Calculated properties

An isolated sheet of HfS5SeSn2 (-1.5% in-plane biaxial strain) was studied in r²SCAN, where its calculated Eg^dir equals 1.643 eV.

monoclinic ordered Sn0.5Si0.5O2 in P2, No. 3 (uniaxially strained by +2% along [010], zero transverse strain) was studied in HSE06@PBE, where its calculated Eg^dir equals 4.050 eV.

Within HSE, chalcopyrite-type zinc tin antimonide is found to have a calculated Eg^dir of 0.463 eV. As measured, it has a band gap of 0.4 eV (chalcopyrite, 298 K).

trigonal C5Si3Ti2 in P3m1, No. 156 (+0.5% uniaxial strain parallel to [0001]) was studied in r²SCAN, where its calculated Eg^dir equals 1.435 eV.